crystal; method; remark; φBn [eV]; φBp [eV]
Al(110) (Fm-3m) on a Mg3P2(110) (Ia-3) substrate; r2SCAN+rVV10 with HSE06 band edges; this method failed a lab check: a barrier's change between two metals on one substrate; 0.411; 1.82